Computed values

r2SCAN run on AlN (aluminum nitride) [F-43m] finished: rms deviation of nitrogen atoms from their equilibrium positions along one axis at 0 K = 4.8 pm, rms deviation of nitrogen atoms from their equilibrium positions along one axis at 300 K = 5.9 pm, rms deviation of aluminum atoms from their equilibrium positions along one axis at 0 K = 4.2 pm, rms deviation of aluminum atoms from their equilibrium positions along one axis at 300 K = 5.6 pm
r2SCAN run on Hf(AsO4)F [C2/m] finished: rms deviation of oxygen atoms from their equilibrium positions along one axis at 0 K = 5.8 pm, rms deviation of oxygen atoms from their equilibrium positions along one axis at 300 K = 9.1 pm, rms deviation of fluorine atoms from their equilibrium positions along one axis at 0 K = 6.1 pm, rms deviation of fluorine atoms from their equilibrium positions along one axis at 300 K = 10.1 pm, rms deviation of arsenic atoms from their equilibrium positions along one axis at 0 K = 3.2 pm, rms deviation of arsenic atoms from their equilibrium positions along one axis at 300 K = 5.9 pm
r2SCAN run on Mg2FeH6 (magnesium iron hydride) [Fm-3m] finished: rms deviation of hydrogen atoms from their equilibrium positions along one axis at 0 K = 14.3 pm, rms deviation of hydrogen atoms from their equilibrium positions along one axis at 300 K = 16.2 pm, rms deviation of magnesium atoms from their equilibrium positions along one axis at 0 K = 5.8 pm, rms deviation of magnesium atoms from their equilibrium positions along one axis at 300 K = 9.1 pm, rms deviation of iron atoms from their equilibrium positions along one axis at 0 K = 3.8 pm, rms deviation of iron atoms from their equilibrium positions along one axis at 300 K = 6.3 pm
r2SCAN run on Mg3N2 [Ia-3] finished: rms deviation of nitrogen atoms from their equilibrium positions along one axis at 0 K = 5.3 pm, rms deviation of nitrogen atoms from their equilibrium positions along one axis at 300 K = 6.6 pm, rms deviation of magnesium atoms from their equilibrium positions along one axis at 0 K = 4.9 pm, rms deviation of magnesium atoms from their equilibrium positions along one axis at 300 K = 6.8 pm
r2SCAN run on Ga4GeSb2Se [I-42m] finished: rms deviation of gallium atoms from their equilibrium positions along one axis at 0 K = 4.5 pm, rms deviation of gallium atoms from their equilibrium positions along one axis at 300 K = 10.5 pm, rms deviation of germanium atoms from their equilibrium positions along one axis at 0 K = 4.3 pm, rms deviation of germanium atoms from their equilibrium positions along one axis at 300 K = 9.9 pm, rms deviation of selenium atoms from their equilibrium positions along one axis at 0 K = 4.2 pm, rms deviation of selenium atoms from their equilibrium positions along one axis at 300 K = 9.2 pm
r2SCAN run on columbite titanium dioxide finished: rms deviation of oxygen atoms from their equilibrium positions along one axis at 0 K = 5.3 pm, rms deviation of oxygen atoms from their equilibrium positions along one axis at 300 K = 7.0 pm, rms deviation of titanium atoms from their equilibrium positions along one axis at 0 K = 3.9 pm, rms deviation of titanium atoms from their equilibrium positions along one axis at 300 K = 6.5 pm
r2SCAN run on wurtzite cadmium telluride finished: rms deviation of cadmium atoms from their equilibrium positions along one axis at 0 K = 4.9 pm, rms deviation of cadmium atoms from their equilibrium positions along one axis at 300 K = 16.0 pm, rms deviation of tellurium atoms from their equilibrium positions along one axis at 0 K = 4.3 pm, rms deviation of tellurium atoms from their equilibrium positions along one axis at 300 K = 13.9 pm
r2SCAN run on Ag2ZnSiSe4 [I-4] finished: rms deviation of silicon atoms from their equilibrium positions along one axis at 0 K = 4.9 pm, rms deviation of silicon atoms from their equilibrium positions along one axis at 300 K = 10.3 pm, rms deviation of zinc atoms from their equilibrium positions along one axis at 0 K = 5.1 pm, rms deviation of zinc atoms from their equilibrium positions along one axis at 300 K = 13.4 pm, rms deviation of selenium atoms from their equilibrium positions along one axis at 0 K = 4.6 pm, rms deviation of selenium atoms from their equilibrium positions along one axis at 300 K = 12.6 pm
r2SCAN run on Sr3Al2As4 [C2/c] finished: rms deviation of aluminum atoms from their equilibrium positions along one axis at 0 K = 5.2 pm, rms deviation of aluminum atoms from their equilibrium positions along one axis at 300 K = 9.1 pm, rms deviation of arsenic atoms from their equilibrium positions along one axis at 0 K = 4.3 pm, rms deviation of arsenic atoms from their equilibrium positions along one axis at 300 K = 9.2 pm, rms deviation of strontium atoms from their equilibrium positions along one axis at 0 K = 4.6 pm, rms deviation of strontium atoms from their equilibrium positions along one axis at 300 K = 10.7 pm
r2SCAN run on Mg2GaO2(BO3) [Pbam] finished: rms deviation of boron atoms from their equilibrium positions along one axis at 0 K = 4.9 pm, rms deviation of boron atoms from their equilibrium positions along one axis at 300 K = 6.3 pm, rms deviation of oxygen atoms from their equilibrium positions along one axis at 0 K = 5.1 pm, rms deviation of oxygen atoms from their equilibrium positions along one axis at 300 K = 6.7 pm, rms deviation of magnesium atoms from their equilibrium positions along one axis at 0 K = 4.8 pm, rms deviation of magnesium atoms from their equilibrium positions along one axis at 300 K = 6.7 pm
r2SCAN run on Al2GeSe [I-42d] finished: rms deviation of aluminum atoms from their equilibrium positions along one axis at 0 K = 5.5 pm, rms deviation of aluminum atoms from their equilibrium positions along one axis at 300 K = 10.0 pm, rms deviation of germanium atoms from their equilibrium positions along one axis at 0 K = 4.3 pm, rms deviation of germanium atoms from their equilibrium positions along one axis at 300 K = 9.4 pm, rms deviation of selenium atoms from their equilibrium positions along one axis at 0 K = 4.2 pm, rms deviation of selenium atoms from their equilibrium positions along one axis at 300 K = 8.9 pm
r2SCAN run on PtGeSe [Pca2_1] finished: rms deviation of germanium atoms from their equilibrium positions along one axis at 0 K = 3.6 pm, rms deviation of germanium atoms from their equilibrium positions along one axis at 300 K = 6.5 pm, rms deviation of selenium atoms from their equilibrium positions along one axis at 0 K = 3.5 pm, rms deviation of selenium atoms from their equilibrium positions along one axis at 300 K = 6.3 pm, rms deviation of platinum atoms from their equilibrium positions along one axis at 0 K = 2.7 pm, rms deviation of platinum atoms from their equilibrium positions along one axis at 300 K = 5.8 pm
r2SCAN run on hexagonal perovskite Ba5Ta4O15 finished: rms deviation of oxygen atoms from their equilibrium positions along one axis at 0 K = 5.8 pm, rms deviation of oxygen atoms from their equilibrium positions along one axis at 300 K = 8.7 pm, rms deviation of barium atoms from their equilibrium positions along one axis at 0 K = 3.6 pm, rms deviation of barium atoms from their equilibrium positions along one axis at 300 K = 8.0 pm, rms deviation of tantalum atoms from their equilibrium positions along one axis at 0 K = 2.7 pm, rms deviation of tantalum atoms from their equilibrium positions along one axis at 300 K = 5.7 pm
r2SCAN run on Mg2Si2As3P [C2] finished: rms deviation of magnesium atoms from their equilibrium positions along one axis at 0 K = 6.0 pm, rms deviation of magnesium atoms from their equilibrium positions along one axis at 300 K = 11.2 pm, rms deviation of silicon atoms from their equilibrium positions along one axis at 0 K = 4.9 pm, rms deviation of silicon atoms from their equilibrium positions along one axis at 300 K = 8.7 pm, rms deviation of phosphorus atoms from their equilibrium positions along one axis at 0 K = 5.1 pm, rms deviation of phosphorus atoms from their equilibrium positions along one axis at 300 K = 9.1 pm
r2SCAN run on calcite-type gallium borate finished: rms deviation of boron atoms from their equilibrium positions along one axis at 0 K = 4.9 pm, rms deviation of boron atoms from their equilibrium positions along one axis at 300 K = 6.1 pm, rms deviation of oxygen atoms from their equilibrium positions along one axis at 0 K = 4.9 pm, rms deviation of oxygen atoms from their equilibrium positions along one axis at 300 K = 6.4 pm, rms deviation of gallium atoms from their equilibrium positions along one axis at 0 K = 3.5 pm, rms deviation of gallium atoms from their equilibrium positions along one axis at 300 K = 5.6 pm
r2SCAN run on Ga7BN8 [Cm] finished: rms deviation of boron atoms from their equilibrium positions along one axis at 0 K = 5.4 pm, rms deviation of boron atoms from their equilibrium positions along one axis at 300 K = 6.4 pm, rms deviation of nitrogen atoms from their equilibrium positions along one axis at 0 K = 4.8 pm, rms deviation of nitrogen atoms from their equilibrium positions along one axis at 300 K = 6.0 pm, rms deviation of gallium atoms from their equilibrium positions along one axis at 0 K = 3.4 pm, rms deviation of gallium atoms from their equilibrium positions along one axis at 300 K = 5.6 pm
r2SCAN run on MgSnN2 [Pna21] finished: rms deviation of nitrogen atoms from their equilibrium positions along one axis at 0 K = 5.2 pm, rms deviation of nitrogen atoms from their equilibrium positions along one axis at 300 K = 7.1 pm, rms deviation of magnesium atoms from their equilibrium positions along one axis at 0 K = 5.0 pm, rms deviation of magnesium atoms from their equilibrium positions along one axis at 300 K = 7.3 pm, rms deviation of tin atoms from their equilibrium positions along one axis at 0 K = 3.2 pm, rms deviation of tin atoms from their equilibrium positions along one axis at 300 K = 6.2 pm
r2SCAN run on rock salt yttrium nitride finished: rms deviation of nitrogen atoms from their equilibrium positions along one axis at 0 K = 5.7 pm, rms deviation of nitrogen atoms from their equilibrium positions along one axis at 300 K = 7.1 pm, rms deviation of yttrium atoms from their equilibrium positions along one axis at 0 K = 3.4 pm, rms deviation of yttrium atoms from their equilibrium positions along one axis at 300 K = 6.0 pm
r2SCAN run on CaGe2O5 [Pbam] finished: rms deviation of oxygen atoms from their equilibrium positions along one axis at 0 K = 5.1 pm, rms deviation of oxygen atoms from their equilibrium positions along one axis at 300 K = 7.0 pm, rms deviation of calcium atoms from their equilibrium positions along one axis at 0 K = 4.4 pm, rms deviation of calcium atoms from their equilibrium positions along one axis at 300 K = 6.9 pm, rms deviation of germanium atoms from their equilibrium positions along one axis at 0 K = 3.2 pm, rms deviation of germanium atoms from their equilibrium positions along one axis at 300 K = 5.4 pm
r2SCAN run on BaCaGa4O8 [Imm2] finished: rms deviation of barium atoms from their equilibrium positions along one axis at 0 K = 4.0 pm, rms deviation of barium atoms from their equilibrium positions along one axis at 300 K = 10.0 pm
r2SCAN run on Ag2O3 (silver(III) oxide) [Fdd2] finished: rms deviation of oxygen atoms from their equilibrium positions along one axis at 0 K = 5.6 pm, rms deviation of oxygen atoms from their equilibrium positions along one axis at 300 K = 9.0 pm, rms deviation of silver atoms from their equilibrium positions along one axis at 0 K = 3.4 pm, rms deviation of silver atoms from their equilibrium positions along one axis at 300 K = 7.5 pm
r2SCAN run on BaCuScS3 [Cmcm] finished: rms deviation of barium atoms from their equilibrium positions along one axis at 0 K = 4.0 pm, rms deviation of barium atoms from their equilibrium positions along one axis at 300 K = 10.0 pm
r2SCAN run on theta-alumina finished: rms deviation of oxygen atoms from their equilibrium positions along one axis at 0 K = 4.9 pm, rms deviation of oxygen atoms from their equilibrium positions along one axis at 300 K = 6.3 pm, rms deviation of aluminum atoms from their equilibrium positions along one axis at 0 K = 4.2 pm, rms deviation of aluminum atoms from their equilibrium positions along one axis at 300 K = 5.7 pm
r2SCAN run on Pr2(C2O4)(HPO3)2·4H2O [P-1] (remark: The zero-point shift is larger than 1.5 eV, far beyond any that we have tested, so it's doubtful; By 300 K the gap moves by over half of itself, which is too much for a theory of second order) finished: rms deviation of hydrogen atoms from their equilibrium positions along one axis at 0 K = 14.7 pm, rms deviation of hydrogen atoms from their equilibrium positions along one axis at 300 K = 20.6 pm, rms deviation of carbon atoms from their equilibrium positions along one axis at 0 K = 5.9 pm, rms deviation of carbon atoms from their equilibrium positions along one axis at 300 K = 11.7 pm, rms deviation of oxygen atoms from their equilibrium positions along one axis at 0 K = 7.4 pm, rms deviation of oxygen atoms from their equilibrium positions along one axis at 300 K = 15.4 pm